According to r2SCAN, the (001) face of RuSc3Si3 (No. 62) (Si termination above Sc) has an azimuthally averaged tensile surface stress of -0.5 N/m. At the r2SCAN level, the (0001) surface of AgInSe2 (R-3m) (ending in half a plane of In over Se) shows an azimuthally averaged tensile surface stress of -3.0 N/m. According to r2SCAN, the (101) face of Nb5Ba2O9 (No. 123) (half a layer of NbO termination above BaNbO) has an azimuthally averaged tensile surface stress of 1.7 N/m. According to r2SCAN, the (20-1) face of TaMg2N3 (No. 15) (TaMg2N3 termination above TaMg2N3) has an azimuthally averaged tensile surface stress of 2.6 N/m. At the r²SCAN+U level, the (010) face of VCsF4 (No. 13) (Cs termination above Cs and 4 F) shows an azimuthally averaged tensile surface stress of -0.6 N/m. At the r2SCAN level, the (010) face of IrCuSr3O6 (No. 15) (Sr2O2 termination above Sr) shows an azimuthally averaged tensile surface stress of 2.0 N/m. According to r²SCAN+rVV10, the (0001) face of TiPr3Sb5 (No. 193) (half a layer of TiSb2 termination above Pr3Sb3) has an azimuthally averaged tensile surface stress of 0.2 N/m. According to r²SCAN+rVV10, the (100) surface of InGa3As4 (P-43m) (ending in half a plane of Ga over 2 As) has an azimuthally averaged tensile surface stress of 0.1 N/m. At the r2SCAN level, the (310) face of CuAg4F5 (No. 87) (F termination above F and Ag) shows an azimuthally averaged tensile surface stress of 0.3 N/m. According to r2SCAN, the (110) face of TaH2 (No. 225) (half a layer of TaH2 termination above TaH2) has an azimuthally averaged tensile surface stress of 1.8 N/m. According to r2SCAN, the (111) face of Zn3Y2Ge (No. 69) (ZnGe termination above 2 Y) has an azimuthally averaged tensile surface stress of 0.7 N/m. According to r2SCAN, the (110) face of NiLaSi2 (No. 63) (La termination above Si) has an azimuthally averaged tensile surface stress of 1.7 N/m. According to r²SCAN+rVV10, the (10-1) face of BiTeS (No. 12) (half a layer of S termination above Bi) has an azimuthally averaged tensile surface stress of 0.6 N/m. According to r²SCAN+rVV10, the (010) surface of Mg2HgSe3 (Cc) (ending in MgHgSe2 over Mg2Se2) has an azimuthally averaged tensile surface stress of 0.1 N/m. At the r2SCAN level, the (011) face of Rb3PO4 (No. 62) (Rb termination above Rb and O) shows an azimuthally averaged tensile surface stress of 0.5 N/m. According to r²SCAN+rVV10, the (10-1) face of CrO2F2 (No. 14) (O termination above F) has an azimuthally averaged tensile surface stress of -0.1 N/m.